Calculations on Be₂PtBr₈ (C2/m, #12) with r2SCAN+rVV10 yield an electron density of states mass of 13 m_e, an effective density of conduction states at 300 K of 1.2e+21 per cm³, a distance to the next conduction band of 0.07 eV, a hole mass of 1.7 m_e, a hole density of states mass of 2.9 m_e and an effective density of valence states at 300 K of 1.2e+20 per cm³.
Calculations on Ba₂BiPdO₆ (C2/m, #12) with r2SCAN yield an electron density of states mass of 6.6 m_e, an effective density of conduction states at 300 K of 4.3e+20 per cm³, a distance to the next conduction band of its spin of 1.25 eV, a hole mass of 3.1 m_e, a hole density of states mass of 6.1 m_e and an effective density of valence states at 300 K of 3.8e+20 per cm³.
With r2SCAN, we obtain for B₃AsO₆ (C2/c, #15) an electron density of states mass of 1.8 m_e, an effective density of conduction states at 300 K of 6.2e+19 per cm³, a distance to the next conduction band of 1.12 eV, a hole mass of 2.3 m_e, a hole density of states mass of 5.2 m_e and an effective density of valence states at 300 K of 3e+20 per cm³.
Calculations on Ti₂Sn₃O₁₀ (Cmm2, #35) with r2SCAN yield an electron density of states mass of 1.7 m_e, an effective density of conduction states at 300 K of 5.4e+19 per cm³, a distance to the next conduction band of 0.22 eV, a hole mass of 2.4 m_e, a hole density of states mass of 2.0 m_e and an effective density of valence states at 300 K of 7.3e+19 per cm³.